{"formula": "tetragonal Ti3Pt4", "sg": "I4/mmm, tetragonal", "xc": "GGA-PBEsol", "single-crystal elastic constant C33 [GPa]": 320.2, "single-crystal elastic constant C44 [GPa]": 87.95, "ν (Hill average)": 0.356}
{"formula": "Ti4B3C", "sg": "Cm", "xc": "r²SCAN", "heat of formation [eV atom⁻¹]": -0.85}